Computed values

When NaKRbSb (F-43m) is calculated with PBEsol, the volume per atom is 34 Å³/atom.

When Na2LaSbTeS3 (Pm) is calculated with r2SCAN+D3(BJ)-ATM, the volume per atom is 26 Å³/atom.

When OsSrO$_{3}$ (C2/m) is calculated with r2SCAN+rVV10, the volume per atom is 15 Å³/atom.

We ran rVV10 on CaZnAsCl (R-3m) and found that its volume per atom is 24 Å³/atom.

When Tl$_{3}$Cs$_{2}$I$_{4}$Br (C2/m) is calculated with r2SCAN, the volume per atom is 48 Å³/atom.

When Co8Si (I4/mmm) is calculated with PBEsol, the volume per atom is 10 Å³/atom.

When Zn$_{2}$SnCdTe$_{4}$ (I-4) is calculated with PBEsol, the volume per atom is 33 Å³/atom.

We ran PET-MAD-S 1.6 (machine-learned potential) on Ru$_{7}$Mo (P-6m2) and found that its volume per atom is 14 Å³/atom.

When Ta$_{2}$TiGe$_{3}$Si$_{3}$ (C2) is calculated with PET-OMat-S (machine-learned potential), the volume per atom is 15 Å³/atom.

When RbKZrCl6 (I-4) is calculated with HSE06, the volume per atom is 31 Å³/atom.

We ran r2SCAN+rVV10 on Pt$_{2}$FeZr$_{5}$ (Pbam) and found that its volume per atom is 20 Å³/atom.

We ran PET-MAD-S 1.6 (machine-learned potential) on GaInZnRh$_{4}$Ti (I-4m2) and found that its volume per atom is 15 Å³/atom.

We ran SevenNet-0 (machine-learned potential) on Cu$_{4}$Ce$_{4}$O$_{4}$TeS$_{3}$ (I4mm) and found that its volume per atom is 17 Å³/atom.

When PtRh$_{4}$Ta$_{5}$ (P4/mmm) is calculated with PBEsol, the volume per atom is 15 Å³/atom.

We ran PBEsol on Hg$_{3}$Cd$_{3}$Mg$_{2}$Se$_{2}$Te$_{6}$ (P1) (remark: doubtful: it relaxed to a cell whose proportions differ from the given one's by over 8%) and found that its volume per atom is 33 Å³/atom.

We ran r2SCAN on CoIr (Pnma) and found that its volume per atom is 13 Å³/atom.